Simulation summary

compound & space group & method & result \\
\hline
IrCdRbI4Cl2 & C2, #5 & HSE06 hybrid DFT & mass density 4.680 g/cc; ⟨d_NN⟩ 2.638 angstrom; unit-cell parameter a 6.878 angstrom; unit-cell parameter b 12.74 angstrom; c 7.941 angstrom; β angle of the conventional unit cell 98.95 degrees \\
VPd2Cd & Cmmm & HSE06 hybrid DFT & atomic volume 15.3 Å3/atom \\